Formula, Case, Theory, Remark, Result
"HfO2 (amorphous, 6.7 surface F per nm²)", "MoO2Cl2 adsorbed on a full inhibitor layer of (dimethylamino)trimethylsilane (bound by SiMe3(NMe2) + F* → C2H6N* + SiC3H9F; 2.5 per nm²), 1.19 nm² surface unit cell", r²SCAN+rVV10, one patch of a glass that a learned potential made; the slab has a lower form, nearest-neighbour distance from the molecule's Mo to surface F 2.07 Å; nearest-neighbour distance from the molecule's O to surface Hf 2.17 Å; height of the precursor Mo atom above the topmost heavy atom of the undisturbed layer 0.5 Å; Q_Bader(adsorbate) -0.07 e
amorphous SiO2 with 4.1 OH per nm², "reaction O-H* + RuO4 → O-RuO3(OH)* at a full inhibitor layer of (dimethylamino)dimethyl(octyl)silane (bound by SiMe2(nOct)(NMe2) + H* → SiC10H23* + C2H7N; 2.8 per nm²), 1.45 nm² cell", r²SCAN+rVV10, an unconfirmed saddle; one patch of a glass that a learned potential made; the slab has a lower form, Bader net atomic charge of the reacting H at the saddle point 0.65 e; Bader net atomic charge of the reacting Ru at the saddle point 2.43 e